According to r2SCAN, ScTi2Ni4Ge4 (Immm) has a nearest neighbours (Ni–Ge) of 2.33 Å, a nearest neighbours (Ti–Ge) of 2.71 Å and a nearest neighbours (Sc–Ge) of 2.75 Å. At the r2SCAN level, tetragonal Hf4Rh5In (P4/mmm, no. 123) shows a resistivity times mean free path along worst axis of 53.7 ×10⁻¹⁶ Ω m².